Calculated properties

We ran PBEsol on Co at the Σ3 (112)[1-10] symmetric tilt grain boundary in fcc Rh (one solute atom per 0.71 nm²) (remark: the same calculation in r2SCAN missed its lab check) and found that its segregation energy from a substitutional site in bulk Rh (negative if bound) (most stable site) is -0.16 eV.